## FeC6N2H4Br2 [Pmc21]
r2SCAN+rVV10 results
net spin moment: 0.00 μB/atom